* V_O–F complex near the a-SiO$_2$/a-InGaZnO$_4$ interface, 3.1 Å into the amorphous InGaZnO4 from interface 2: HSE06 (remark: one site in one model; not checked against measurements) E$_b$(F) at constant q = +1 (vs. free F atom, E$_b$ > 0 means bound) 5.48 eV, binding energy of F relative to a free F atom (positive if bound), Fermi level at the CBM of amorphous InGaZnO$_4$ 5.12 eV